Calculated properties

AlBiGe$_2$ (Cc) by r2SCAN+rVV10 -> theoretical band gap 0.0 eV